Simulation summary

formula	symmetry	system	functional	remark	result
m-HfO₂	-	Fe substitutional on Hf (FeHf), charge 0, spin 2, about C1 symmetry, nucleus: O with 1 Fe at 2.03 Å and 3 Hf at 2.18 to 2.30 Å, 2.03 Å from the atom with the most spin	r²SCAN on HSE06 geometries	the ground state is unsure	eQV_zz/h at the ¹⁷O nucleus -3.98 MHz; net unpaired spin inside the atomic Voronoi polyhedron -0.004 electrons
alpha-quartz SiO₂	P3₂21	Sb substitutional on Si (SbSi), charge 0, spin 1/2, about C1 symmetry, nucleus: O with 1 Si at 1.63 Å and 1 Sb at 1.99 Å, 1.99 Å from the atom with the most spin	PBEsol on HSE06 geometries	the sign means little, as η is near 1	eQV_zz/h at the ¹⁷O nucleus 4.54 MHz
alpha-Al2O3	R-3c	In on Al's site, charge -1, spin 1/2, about C3 symmetry, nucleus: O with 4 Al at 1.80 to 2.03 Å, 4.23 Å from the atom with the most spin, mean of 3 alike	PBEsol on HSE06 geometries	this charge is never the stable one; the sign means little, as η is near 1	eQV_zz/h at the ¹⁷O nucleus -2.11 MHz
InGaZnO₄	P2/m	W substitutional on In paired with an In monovacancy (WIn–VIn), Ga and Zn ordered in rows, charge +2, spin 1, on the In site with 6 O at a mean 2.19 Å and the In site with 6 O at a mean 2.19 Å, about C2 symmetry, nucleus: O with 2 Ga at 1.90 Å and 1 Zn at 1.99 Å, 2.85 Å from the atom with the most spin, mean of 2 alike	r²SCAN on HSE06 geometries	-	eQV_zz/h at the ¹⁷O nucleus 4.87 MHz; net unpaired spin inside the atomic Voronoi polyhedron 0.051 electrons